S at the Σ7 (21-30)[0001] symmetric tilt grain boundary in hcp Ru, 1.64 solute atoms per nm²; r2SCAN (remark: this method missed its lab check); segregation energy from its most stable site in bulk Ru (negative if bound) (most stable site) -2.45 eV